{"formula": "monoclinic Cd3Bi2S2Cl8", "sg": "No. 12", "xc": "PBE+D3", "remark": "without LO-TO splitting", "highest Γ-point phonon frequency [cm^-1]": 341}
{"formula": "Ga2Al3As5", "sg": "I-4m2", "case": "+1.6% biaxial strain in the (001) plane", "xc": "revPBE+D3(BJ)", "V/N [Å³ per atom]": 22.7}